[the Bethe-Salpeter equation (on r2SCAN's bands, from HSE06's gap)] ordered In0.5Ga0.5F3 (R-3), gap: HSE06: first bright exciton energy (based on the HSE06 gap) = 5.90 eV
[the Bethe-Salpeter equation (on r2SCAN's bands, from HSE06's gap)] Si3As4O12 (C2), gap: HSE06: first bright exciton energy (based on the HSE06 gap) = 3.76 eV
[the Bethe-Salpeter equation (on r2SCAN's bands, from HSE06's gap)] TlMg2SbO6 (R3), gap: HSE06: first bright exciton energy (based on the HSE06 gap) = 2.94 eV